AlN (space group P6_3mc) doped with 6.7×10²⁰ cm⁻³ of Te replacing 1.39% of the N atoms, periodic array of neutral dopants, undoped r2SCAN lattice, site symmetry m, no SOC by LAK on r2SCAN geometries (remark: not checked against measurements) => CBM weight on Te 0.4 %, conduction band edge spin splitting (minority minus majority) -0.173 eV